When an interstitial S atom in MoSi2 in I4/mmm (lowest-energy site, S coordinated by 3 Si and 3 Mo, host Si atoms pushed off their lattice sites, referenced to S2 gas) is calculated with r2SCAN+rVV10 on rescaled r2SCAN geometries (remark: not checked against measurements), the solution energy without ZPE correction is 5.73 eV and the solution energy including r2SCAN zero-point energy is 5.79 eV. When the band of the N-N stretch of NH2 bonded to N (one mode per cell) at the reacting site after the step N-MoF5* + N2H4 → N-MoF4(NHNH2)* + HF (earlier: MoF6 binds at N-H and loses F as HF; one surface proton had also moved) on (0001) face of beta-Si3N4 carrying 6.0 NH2 sites and 6.0 NH sites per nm² (cell area 1.5 nm²) is calculated with r2SCAN+rVV10 (remark: the product may have lower forms), the mean bond distance of the stretching bonds is 1.379 angstrom, the Cartesian harmonic force constant k coupling the two atoms along their bond is 26.5 eV/Å² and the band composition (share of the assigned motion) is 76 %. When Se substituting for Te in rhombohedral Bi2Te3 (substitutional 3a site bonded to 6 Bi, mean bond length at the site 3.27 Å, chemical-potential limit that minimises the formation energy, μ_Se − μ_Se(elemental) = -0.82 eV, μ_Te − μ_Te(elemental) = -0.45 eV) is calculated with r2SCAN+rVV10 with HSE06 band edges (remark: not checked against measurements), the formation energy at the VBM for charge state 0 is 0.11 eV and the formation energy (EF = Eg/2) is 0.11 eV. We ran HSE06 ΔSCF on r2SCAN+rVV10 geometries on a C atom (in C2H5Ga; bonded to 2 H, C and Ga) of the adsorbed product of the step O-H* + O-GaEt2* → (O)2GaEt* + C2H6 (earlier: GaEt3 binds at O-H and loses Et as C2H6) on amorphous InGaZnO4 with 6.9 OH per nm² (coverage 0.86 per nm²) (remark: its lab check passed, but had no case like this; one small patch, and a learned potential made the glass; the surface is metastable, as it has a lower form; the product may have lower forms) and found that its C 1s core-level binding energy (CLBE, from the surface's pre-adsorption vacuum level, aligned to one measured peak) is 288.77 eV. When HfO2 (Pca2₁) doped with Sn at 6.25% of the cation sublattice ((001)-oriented film, ε = 0% (biaxial), one Hf30Sn2O64 special quasirandom structure, monodomain, x1 along the long cell axis, x3 along P referenced to fluorite) is calculated with LDA (remark: not checked against measurements), the piezoelectric constant e33 is -1.60 C m⁻², the piezoelectric constant e31 is -1.54 C m⁻², the piezoelectric constant e32 is -1.42 C m⁻², the piezoelectric constant e15 is -0.21 C m⁻² and the piezoelectric constant e24 is 0.64 C m⁻². We ran HSE06 on a Ga dangling bond (backed by three N) near the interface of SiO2 on the polar faces of Al0.25Ga0.75N (0.6 Å into the Al0.25Ga0.75N from interface 1, the metal face, (0001), of Al0.25Ga0.75N against SiO2, total charge 0, reaction: among the atoms of Ga-H + HCl, a step that breaks Ga-O, Ga-H and Cl-H and forms Al-Cl and H-H) (remark: one path at one site in one model; an end point may not be fully relaxed; may include a change elsewhere in the stack; not checked against measurements) and found that its initial-state energy relative to the isolated neutral passivated site and gas-phase HCl is 0.98 eV. We ran RPBE//r2SCAN+rVV10 on the etch reaction MgF2(s) + NMe3(g) → MgF2(NMe3)(g) of MgF2 bulk in P42/mnm (remark: only r2SCAN+rVV10 has a lab check's verdict) and found that its ΔE_overall per atom removed is 2.05 eV. We ran r²SCAN on an H atom (neighbours Ga at 1.89 Å (which has 5 O), In at 1.94 Å (6 O); nearest O at 2.46 and 2.59 Å) at interstitial H (charge -1; as H on metal; nearest metals Ga at 1.9 Å, In at 1.9 Å, Ga at 3.0 Å, Ga at 3.2 Å and Ga at 3.5 Å) in amorphous In-Ga oxide (In:Ga = 1:5) (remark: such values missed their lab check, which had only other elements; a learned potential made the glass; usually not the lowest form at this charge) and found that its NQCC C_Q for ²H is 0.037 MHz and its asymmetry parameter η of the electric field gradient tensor is 0.42. We ran r2SCAN ΔSCF on r2SCAN+rVV10 geometries on an N atom (in C8H21N2Si; bonded to 2 C and Si, and to W of the surface) of reacted SiH2(NEt2)2 (split into C8H21N2Si (on W) and H (on W)) on clean W(110) surface (θ = 0.67 nm⁻²) (remark: its lab check passed, but had no case like this; other products may be lower) and found that its N 1s BE (vs. EF, one-point calibration to experiment) is 399.00 eV. We ran HSE06 on Sb substituting for Se in ordered GeSe0.25S0.75 in P-1 (chemically ordered alloy) (remark: not checked against measurements) and found that its ZPL position for electron capture by a center of charge 0 is 1.17 eV, its structural relaxation energy after a defect of charge 0 captures an electron is 0.27 eV, its mean phonon energy ħω for electron capture at q = 0 is 18 meV, its Huang–Rhys factor (lower bound) for electron capture in the 0 charge state is 15.0, its classical electron capture barrier ΔEb (initial charge 0) is 0.74 eV and its emission peak energy for radiative electron capture in charge state 0 is 0.90 eV. We ran r2SCAN on HSE06 geometries on a complex of Be substituting for Si and As substituting for Si in 4H-SiC in P63mc (4H polytype, charge 0, spin 1/2, on the hexagonal site of Si and the quasi-cubic site of Si, about C1 symmetry, nucleus: C with 4 Si at 1.89 to 1.90 Å, 2.96 Å from the atom with the most spin) and found that its spin-up minus spin-down electron count in the atom's Voronoi cell is 0.063 electrons. When NH3* on Al-terminated NiAl(100) is calculated with rev-vdW-DF2 (remark: this method missed its lab check), the ΔE_ads (negative for stable adsorption) is -1.30 eV. We ran r²SCAN on a complex of Y substituting for Zr and C substituting for O in monoclinic ZrO2 (charge state +3, at the O site coordinated by 3 Zr at 2.05–2.16 Å) and found that its Bader partial charge q on one oxygen atom lying 3.0 Å from the defect center is -1.36 e, its Bader partial charge q on one oxygen atom lying 3.1 Å from the defect center is -1.36 e, its Bader partial charge q on one oxygen atom lying 3.3 Å from the defect center is -1.33 e, its average Bader charge of 2 O atoms 3.4 Å from the defect center is -1.30 e, its Bader partial charge q on one zirconium atom lying 3.4 Å from the defect center is 2.62 e and its Bader partial charge q on one oxygen atom lying 3.5 Å from the defect center is -1.31 e. We ran r2SCAN+rVV10 on Y-doped antipolar orthorhombic Pbca HfO2 with 12.5% Y on the cation sites and 3.12% charge-compensating O vacancies on the O sites (epitaxially strained to the (001) plane of the polar phase at +2% biaxial strain, in its own lowest-energy orientation, single Hf28Y4O62 SQS) (remark: not checked against measurements) and found that its total energy relative to the ferroelectric orthorhombic (Pca2_1) film is -20.4 meV per formula unit. We ran r²SCAN on Sn at the coincidence interface of Mo(110) with N-terminated wurtzite AlN(000-1) (one solute atom per 0.84 nm², matched at 6:5 surface cells, rotated by 19.5°, AlN strained by 1.4% and -0.6%) (remark: not checked against measurements; an idealized interface, with no sites tried inside the AlN; includes a transfer of charge that parted faces wouldn't have) and found that its surface segregation energy E_seg^surf relative to substitution in bulk Mo, solute on the AlN fracture surface (negative if bound) is -3.68 eV. We ran r2SCAN-D4//ωB97X-D3(BJ) on the gas-phase ion-pair formation e⁻ + Pt(CO)2(NCMe) → Pt(CO)(NCMe)⁻ (rearranged) + CO⁺ + e⁻ (NCMe: acetonitrile) (remark: not checked against measurements) and found that its thermochemical onset at 0 K is 14.05 eV. We ran r2SCAN ΔSCF on a complex of Zn substituting for Al and Ge substituting for Al in wurtzite AlN (charge 0, atom: Ge with 4 N at 1.83 to 1.89 Å, part of the defect) (remark: such values missed their lab check) and found that its ΔEB(Ge 2p) relative to Ge_Al (q = +1) is -0.62 eV, its initial-state component of the Ge 2p XPS chemical shift, referenced to germanium substituting for aluminum in the +1 charge state is -0.62 eV and its final-state contribution to the Ge 2p core-level shift relative to Ge on the Al site in charge state +1 is 0.00 eV. When an O atom (neighbours Ga at 1.88 Å (which has 5 O), In at 2.11 Å (6 O), In at 2.14 Å (6 O), In at 2.43 Å (6 O)) in amorphous In-Ga oxide (In:Ga = 1:2) (defect-free, quenched sample 4) is calculated with HSE06 ΔSCF on r2SCAN geometries (remark: not checked against measurements; a learned potential made the glass), the O 1s core-level binding energy shift relative to the O average in the defect-free film is -0.05 eV. When the O atom (of those within 4 Å) whose 1s level changes most at an O vacancy (charge +2) in In2O3 with an amorphous structure is calculated with r2SCAN with a full core hole (remark: such values missed their lab check; a learned potential made the glass; some sites aren't minima in HSE06; some sites include a lasting rearrangement of the glass), the avg. O K-edge XAS ΔE_onset (29 sites, ref. same atom without defect) is -0.19 eV, the defect-induced shift of the O K-edge XAS onset for the same atom (lowest of 29 sites) is -0.75 eV, the shift of the O K-edge absorption threshold with respect to the same atom in the absence of the defect, maximum across 29 sites is 0.24 eV, the standard deviation (1σ) of the O K-edge absorption onset shift over 29 sites is 0.27 eV, the shift of the O K-edge absorption onset relative to the same atom without the defect, mean over the 17 sites bonded to 3 In is -0.18 eV and the shift of the O K-edge absorption onset relative to the same atom without the defect, mean over the 11 sites bonded to 4 In is -0.22 eV. We ran LAK on r2SCAN geometries on a Ga atom (bonded to 4 O at 1.82 to 1.85 Å) (the higher in coupling of 2 such) in a-InGaZnO (In:Ga:Zn = 1:2:1) (quenched structure 6, no defects) (remark: such values missed their lab check; a learned potential made the glass) and found that its quadrupole interaction constant C_Q of the ⁷¹Ga nucleus is 18.4 MHz. When Ru in Fm-3m (under uniaxial strain perpendicular to (100), in-plane lattice parameters fixed) is calculated with PBEsol (remark: not checked against measurements; in r2SCAN an instability sets in before the peak), the theoretical strength in uniaxial strain, taken at the first true-stress peak is 59.1 GPa and the engineering strain corresponding to the ideal tensile strength is 27 %. We ran r2SCAN + one-dimensional multiphonon theory with HSE06 coupling on a complex of F substituting for O and C substituting for Si in alpha-quartz SiO2 in P3221 (total magnetic moment 0 μB for q = +1 and 1 μB for q = 0, metastable configuration at q = +1) (remark: it has rearranged away from the named sites; the carrier changes its orbital on the way; such values missed their lab check badly, and real capture can be far faster) and found that its hole capture cross section by direct multiphonon emission at 300 K for the defect in charge state 0 is 2.7e-19 cm². When a surface O atom (bonded to 2 Hf, and to B of the adsorbate; accepting an H bond from O; 0.1 Å below the adsorbate-free surface's top heavy atom) beside intact adsorbed BF3 on hydroxylated monoclinic HfO2(001) surface (7.6 bridging OH/nm²) (θ = 0.95 nm⁻²) is calculated with PBEsol ΔSCF on r2SCAN+rVV10 geometries (remark: its lab check passed, but had no case like this), the O 1s core-level binding energy (CLBE, from the surface's pre-adsorption vacuum level, aligned to one measured peak) is 536.45 eV and the oxygen 1s core-electron binding energy shift (ΔCEBE) from the same level in the substrate is 1.05 eV. We ran r2SCAN+rVV10 on Hf0.75Zr0.25O2 in the tetragonal P42/nmc structure with Ca replacing 3.12% of the cations, charge-balanced by vacancies on 1.56% of the O sites (0 GPa, Hf23Zr8CaO63 quasirandom supercell, single configuration) (remark: not checked against measurements) and found that its shortest edge length of the pseudo-cubic unit cell is 5.067 angstrom, its intermediate axis length of the pseudocubic unit cell is 5.068 angstrom and its max(apc, bpc, cpc) is 5.172 angstrom.